Simulation summary

crystal  symmetry  system  theory  remark  result
3C-SiC  F-43m  interstitial H, net spin 1 μB at charge 0 and 0 μB at charge -1, in a metastable form at charge 0  r2SCAN + one-dimensional multiphonon theory with HSE06 coupling  one charge is never the lowest (negative U); from an extrapolated curve; other routes probably dominate; such values missed their lab check badly, and real capture can be far faster  hole-capture cross section of the -1 charge state at 300 K, direct multiphonon process 4.2e-20 cm²
monoclinic HfO2  P21/c  N on O's site next to N on O's site, on the O site with 3 Hf neighbours at a mean 2.08 Å and the O site with 3 Hf neighbours at a mean 2.08 Å, net spin 1 μB at charge +3 and 2 μB at charge +2, in a metastable form at charge +3  r2SCAN + one-dimensional multiphonon theory with HSE06 coupling  it has rearranged away from the named sites; the spin is unsure; from an extrapolated curve; other routes probably dominate; such values missed their lab check badly, and real capture can be far faster  σn(T = 300 K) for direct multiphonon capture of an electron at a defect of charge +3 1.4e-22 cm²
diamond cubic elemental silicon  Fd-3m  Te_{Si}–Te_{Si} complex, net spin 1 μB at charge +1 and 0 μB at charge 0  HISS + one-dimensional multiphonon theory with HSE06 coupling  depends on the cell's size; other routes probably dominate; such values missed their lab check badly, and real capture can be far faster  σn(T = 300 K) for direct multiphonon capture of an electron at a defect of charge +1 2.4e-14 cm²
wurtzite gallium(III) nitride  -  H_{i}–F_{N} complex, net spin 0 μB at charge +3 and 1 μB at charge +2  HSE06 + one-dimensional multiphonon theory  one charge is never the lowest (negative U); the pair isn't bound at some charges; one vibration describes it poorly; the repulsion is overstated; such values missed their lab check badly, and real capture can be far faster  hole-capture cross section of the +2 charge state at 300 K, direct multiphonon process 1.1e-24 cm²; hole-capture cross section of the +2 charge state at 450 K, direct multiphonon process 4.6e-23 cm²; hole trapping coefficient at 300 K via direct multiphonon emission, trap charge state +2 prior to capture 1.1e-17 cm³/s
monoclinic indium gallium zinc oxide  P2/m  W_{In}–Hf_{In} complex, with its cations ordered, on the In site with 6 O neighbours at a mean 2.19 Å and the In site with 6 O neighbours at a mean 2.19 Å, net spin 1 μB at charge +3 and 2 μB at charge +2, in a metastable form at charge +3  r2SCAN + one-dimensional multiphonon theory with HSE06 coupling  the pair isn't bound at some charges; the repulsion is overstated; such values missed their lab check badly, and real capture can be far faster  hole-capture cross section of the +2 charge state at 300 K, direct multiphonon process 7e-23 cm²
wurtzite AlN  P63mc  S on N's site next to a vacancy of Al, net spin 2 μB at charge 0 and 1 μB at charge -1, in a metastable form at charge -1  HISS + one-dimensional multiphonon theory with HSE06 coupling  from an extrapolated curve; other routes probably dominate; such values missed their lab check badly, and real capture can be far faster  hole-capture cross section of the -1 charge state at 300 K, direct multiphonon process 2.9e-20 cm²
ZB gallium(III) arsenide  -  H_{i}–Ga_{As} complex, net spin 0 μB at charge +1 and 1 μB at charge 0  DD-r2SCAN + one-dimensional multiphonon theory with HSE06 coupling  the spin is unsure; from an extrapolated curve; near or past the s-wave limit, so it only shows fast capture; such values missed their lab check badly, and real capture can be far faster  hole-capture cross section of the 0 charge state at 300 K, direct multiphonon process 1.3e-13 cm²